Simulation summary

At the a collision-limit estimate on ωB97M-V//PBE0-D3(BJ) level, the gas-phase reaction YCl2(SH) → YCl2 + SH (remark: not checked against measurements) shows a log₁₀ of the upper-bound high-pressure-limit rate coefficient in s⁻¹ at 200 °C of -26.6, a log₁₀ of the upper-bound high-pressure-limit rate coefficient in s⁻¹ at 300 °C of -18.9 and a log₁₀ of the upper-bound high-pressure-limit rate coefficient in s⁻¹ at 400 °C of -13.6.
At the DD-PBE0 level, an O vacancy binding two H atoms in a-InGaZnO₄ (site-averaged) (remark: a learned potential made the glass; not checked against measurements) shows a lowest energy barrier for converting two metal-bonded hydrogen atoms into one metal-bonded hydrogen and a hydroxyl group in a single hop (charge state 0) of 1.39 eV and a lowest barrier for a single H hop between metal atoms, charge state 0 of 0.78 eV.
At the harmonic transition-state theory on r2SCAN+rVV10//rev-vdW-DF2 level, decomposition of surface-bound Ru(CO)₂ to Ru(CO)* and CO* on Ru/Si-terminated CsCl-type RuSi (110) (remark: the same calculation in rev-vdW-DF2 missed its lab check on barriers) shows a log10 of the forward rate constant in s⁻¹ at 200 °C of 5.4, a log10 of the forward rate constant in s⁻¹ at 300 °C of 6.7, a log10 of the forward rate constant in s⁻¹ at 400 °C of 7.6 and a log10 of the backward rate constant in site⁻¹ s⁻¹ at 300 °C and unit coverages of 10.2.
According to HSE06, an O vacancy with added H near the interface of amorphous HfO2 on amorphous InGaZnO4 (0.0 Å into the amorphous HfO2 from interface 1) (remark: one site in one model; includes a wider rearrangement of the stack; a lower structure may be missing; the passivant doesn't stay bonded at the defect; its depth differs with its charge; not checked against measurements) has an energy required to remove the H atom to a free atom, with the Fermi level at the VBM of amorphous InGaZnO₄ of 5.67 eV, an energy gain on capture of a free H atom (positive if bound), Fermi level at the centre of the a-InGaZnO₄ gap of 4.35 eV and a binding energy of H relative to a free H atom (positive if bound), Fermi level at the CBM of amorphous InGaZnO₄ of 3.04 eV.
At the r2SCAN level, wurtzite-structure Al₀.₆₇Sc₀.₃₃N with 8.33% of its cation sites occupied by La (stress-free, Al₂₈Sc₁₆La₄N₄₈ SQS supercell, one configuration) (remark: the same calculation in HSE06 missed its lab check) shows a calculated energy gap (counting any defect levels) of 3.00 eV.
According to PBEsol, the band of the symmetric N-H stretch of NH2 bonded to Hf and Si (one mode per cell) at the reacting site after the step N-H* + Hf(NMe2)4 → N-Hf(NMe2)3* + HNMe2 on β-Si3N4(0001) with 6.0 NH2 and 6.0 NH per nm² (1.5 nm² cell) (remark: such values missed their lab check in r2SCAN+rVV10; the product may have lower forms) has a harmonic normal-mode frequency of 3353 cm⁻¹.
At the B2GP-PLYP-D3(BJ)//ωB97X-D3(BJ) level, ion-pair production in the gas phase (e + ScCl₃(CO) → ScCl₂(CO)⁺ + Cl⁻ + e) (remark: not checked against measurements) shows a thermodynamic energy threshold E_thr at 0 K of 8.43 eV.
According to G0W0 from r2SCAN + r2SCAN relaxation energies, Co_C in 3C-carborundum (remark: less sure for a partly filled d or f shell; not converged with the cell's size; not checked against measurements) has a (+2/+1) charge transition level above the VBM of 0.64 eV.
According to RPBE//rev-vdW-DF2, the surface reaction CH₃OH_ads → CH₂OH_ads + H_ads on single-crystal Ni(111) (remark: not checked against measurements) has a surface reaction energy ΔE, each adsorbate in its own cell of 0.42 eV.
At the ωB97X-D3(BJ) level, gaseous WF6(NMe3)⁻ (doublet, in loosely held pieces, anion of: hexafluoro(trimethylamine)tungsten) shows a minimum interatomic separation between W and F of 1.883 Å and a distance between the tungsten and nitrogen atoms of 4.971 Å.
According to rev-vdW-DF2, stepped Ir(211) with one Ir atom at a depth of 4.6 Å replaced by P has a vertical offset of P above the highest atoms of the clean substrate of -4.84 Å, a distance of P from the ideal lattice position of 0.32 Å, a closest phosphorus–iridium contact distance of 2.49 Å, a Bader charge on P of 0.18 e and a largest atomic displacement in the host lattice of 0.04 Å.
At the LAK on r2SCAN geometries level, a Zn atom (bonded to 4 O at 1.90 to 2.13 Å) in amorphous indium-zinc oxide (1:1 In:Zn) (non-defective cell, melt-quench realization 3) (remark: such values missed their lab check; a learned potential made the glass) shows a ⁶⁷Zn C_Q of 24.7 MHz.